Crystal & Space group & Case & Functional & Remark & Result \\
\hline
Al₂GeTe & I-42d, tetragonal & at 4 GPa & PBEsol & - & calculated band gap 0.9 eV \\
Sc3InSe3S3 & R3 & - & PBE0 & - & calculated band gap 2.7 eV \\
BaInCuS₃ & Cmcm, orthorhombic & - & r²SCAN & - & volume 22 Å³/atom \\
NbRh₂Co & P4/mmm, tetragonal & - & HSE06 & - & calculated band gap 0.0 eV \\
Mg2AlO4 & I4/mmm & - & RPA@r2SCAN & - & energy of formation -2.5 eV/atom \\
PdSiSe3 & C2/m & +1% uniaxial strain along [100] & r2SCAN+rVV10 & - & hole mass (harmonic mean over directions) 1.139 m_e \\
BaHfTa₂O₈ & P-3m1, trigonal & - & CHGNet 0.3.0 (machine-learned potential) & - & volume 19 Å³/atom \\
BaIn₂ & P6/mmm, hexagonal & - & SG4 & - & density of states within about 0.2 eV of the Fermi level 0.680 states/eV per atom; mean Fermi velocity 5.794 10⁵ m/s; shear modulus (Hill average) 20.60 GPa; Young's modulus (Hill average) 50.30 GPa; elastic constant C11 80.61 GPa; elastic constant C12 19.55 GPa \\
SrCaNI & R3m, rhombohedral & - & PET-OMat-S (machine-learned potential) & without LO-TO splitting & top optical phonon 350 cm-1 \\
MnRh4Au & P-1 & - & HSE03 & - & calculated band gap 0.0 eV \\
NiAs-type titanium monotelluride & - & - & LDA & - & density of states within about 0.2 eV of the Fermi level 0.825 states/eV per atom; mean Fermi velocity 2.047 10⁵ m/s \\
Rh4CuAl5 & P4/mmm & -1.2% biaxial strain in the (001) plane & SOGGA11 & - & volume 13 Å³/atom \\
BeMgO₂ & I-42d, tetragonal & - & TM & - & hole mass (harmonic mean over directions) 1.027 m_e \\
SrMg₂Cd₂ & I4/mmm, tetragonal & - & PET-OMat-S (machine-learned potential) & - & elastic constant C11 32.21 GPa; elastic constant C12 34.44 GPa; elastic constant C13 20.42 GPa; elastic constant C33 64.40 GPa; elastic constant C44 18.91 GPa \\
C₁₆H₄Br₄N₄ & P-1, triclinic & +3.6% biaxial strain in the (100) plane & HSE06+D3 & - & calculated smallest direct gap 2.432 eV; hole mass (harmonic mean over directions) 2.069 m_e; energy relative to the unstrained cell 1.742 meV/atom; mean in-plane stress, positive in tension 0.516 GPa \\
Pd₄PtNi₅ & C2/m, monoclinic & - & r²SCAN & - & net moment 0.6 μB/atom \\
strontium zinc oxide (SrZnO₂) & R-3m, rhombohedral & -1% biaxial strain in the (10-10) plane & vdW-DF2 & - & hole mass (harmonic mean over directions) 1.450 m_e; energy relative to the unstrained cell 1.747 meV/atom; mean in-plane stress, positive in tension -1.367 GPa \\
B2PAs & I-42d & - & GFN1-xTB (tight binding) & - & shear modulus (Hill average) 131.9 GPa; Young's modulus (Hill average) 309.1 GPa; elastic constant C11 293.7 GPa; elastic constant C12 88.70 GPa; elastic constant C13 88.90 GPa \\
ScTaNi₄Ga₂ & P-6m2, hexagonal & - & PBEsol & - & energy of formation -0.5 eV/atom \\
CsBiTe₂ & R3m, rhombohedral & - & RPA@r2SCAN & doubtful: it includes the strain energy of another functional's geometry & energy of formation -0.7 eV/atom \\
CoZr₄N₅ & I4/m, tetragonal & - & PBEsol & not the ground state & lowest optical phonon at the zone centre (negative if imaginary) -66.82 cm⁻¹ \\
Pd2Pt4Ge3 & Amm2 & +1% uniaxial strain along [010] & r²SCAN & - & lattice constant a 3.587 Å; lattice constant b 11.76 Å; lattice constant c 6.569 Å; density 14.51 g/cm³; mean distance to the nearest neighbour 2.503 Å; shortest distance from Ge to its first shell of neighbours 2.440 Å \\
YAlCO & R-3m & -2.4% uniaxial strain along [11-20], other dimensions held & r²SCAN & - & mean distance to the nearest neighbour 2.020 Å; shortest distance from O to its first shell of neighbours 1.810 Å; longest distance from O to its first shell of neighbours 1.810 Å \\
carbon disulfide (CS₂) & P4₂/mnm, tetragonal & - & DD-r2SCANH & - & calculated smallest direct gap 5.702 eV \\